crystal  case  method  remark  result
an S vacancy with added Cl near the interface of amorphous SiO2 on monolayer MoS2  1.5 Å into the monolayer MoS2 from interface 1  r2SCAN+rVV10  one site in one model; the same calculation in HSE06 missed its lab check  E(+1/0) − E<sub>v</sub>, 1L-MoS<sub>2</sub> 1.22 eV
S-on-O substitution near the interface between an amorphous HfO<sub>2</sub> overlayer and a MoS<sub>2</sub> monolayer  1.2 Å deep in the a-HfO<sub>2</sub> layer measured from interface 1, bonded to 3 Hf  TASK  one site in one model; a metastable level in HSE06; the glass itself may hold the carrier; includes a wider rearrangement of the stack; not converged with the cell's size; the same calculation in HSE06 missed its lab check  E(+3/+2) − E<sub>v</sub>, 1L-MoS<sub>2</sub> 0.07 eV